Computed values

Heusler Co2MnGa, Mn-site Au (Au(Mn)), 1 in 8 | DFT (PBEsol) (remark: doubtful) | total spin moment per cell: 32.04 μ_B
Heusler TiFe2Ga, neutral Ga-on-Ti antisite defect (Ga(Ti)), 32-atom cell | DFT (PBEsol) (remark: doubtful) | total spin moment per cell: 7.513 μ_B